| Compound | Case | Theory | Remark | Result |
|---|---|---|---|---|
| hydroxylated monoclinic HfO2(-111), with 2.3 terminal OH and 2.3 bridging OH per nm² | reaction [C6H6N]* + HfCl4 → Cl* + [C6H6N]HfCl3 at a full inhibitor layer of aniline (bound by aniline + OH* → C6H6N* + H2O; 4.6 per nm²), 1.31 nm² cell, gas at 10 Pa | transition-state theory on HSE06-D3(BJ)//r2SCAN+rVV10 | not checked against measurements; a higher saddle may lie on the way; an unconfirmed saddle; with estimated vibrations | log10 of the net rate per site in s⁻¹, ignoring competing reactions (150 °C) -28.5; log10 of the net rate per site in s⁻¹, ignoring competing reactions (250 °C) -23.3; log10 of the net rate per site in s⁻¹, ignoring competing reactions (350 °C) -19.8 |
| (101) surface of α-cristobalite SiO2 with 4.9 Si–H bonds per nm² | reaction Mo(PhEt)2 → Mo(PhEt)* + PhEt (Mo(PhEt)2 = bis(ethylbenzene)molybdenum), surface cell area 1.63 nm², p = 10 Pa | transition-state theory on rev-vdW-DF2//r2SCAN+rVV10 | this method missed its lab check on sticking probabilities; a lower path may exist; from a constrained structure, not a true saddle; with estimated vibrations | log10 of the net rate per site in s⁻¹, ignoring competing reactions (150 °C) -25.6; log10 of the net rate per site in s⁻¹, ignoring competing reactions (250 °C) -20.7; log10 of the net rate per site in s⁻¹, ignoring competing reactions (350 °C) -17.4; log10 of the net rate per site in s⁻¹, ignoring competing reactions (450 °C) -15.0 |